DFT (r2SCAN) predicts that FeTaO4 (P21/c) (remark: not the ground state) has a minimum distance from Fe to any other atom of 2.021 angstrom.